First-principles data

## Ba10Bi4O3 in I4/mmm
r2SCAN+rVV10 results
pressure coefficient dω/dp of the highest optical phonon: 10.2 cm-1/GPa
Grüneisen parameter of the highest-frequency mode: 1.58
lowest mode Grüneisen parameter γ_i, excluding modes below 50 cm-1: 0.5
volumetric elastic modulus: 39 GPa